Crystal, Case, Method, Remark, Formation energy from bulk rutile (P42/mnm) and free H2O molecules at 0 K [meV per cation], Energy of the parent bulk crystal relative to bulk rutile (P42/mnm) [meV per cation]
a free-standing (100) film of 8 cation layers cut from anatase (I41/amd) TiO2, "2×1 cell, with 2 H2O taken up on each face per 72 Å² cell", LDA on r²SCAN+rVV10 geometries, not checked against measurements; these methods wrongly put other TiO2 phases below rutile, 80.8, -35.8